HfNCl (R-3m) by r²SCAN+rVV10 -> cell volume per atom 16.9 Å3/atom
AcVO$_{4}$ (I4$_{1}$/amd) by DFT (r2SCAN) -> theoretical band gap 3.52 eV